We ran PBEsol on trigonal ZrNb3C2N2 (11-20) [P3m1, no. 156] (film thickness 4.6 Å) and found that its surface energy is 3.16 J/m2.
When rhombohedral Li2TaNbO6 [R3, no. 146] is calculated with PW91, the bulk modulus is 87 GPa.
When SnGeSb2Te5 [Cm] is calculated with PBEsol, the volume is 31.1 Å³ per atom.
We ran r2SCAN on a Vac(Se)[0] center (site 2 of 3) in monoclinic ordered MoSe0.75Te1.25 [Cm, no. 8] (24-site supercell) and found that its theoretical HOMO-LUMO gap is 0.191 eV.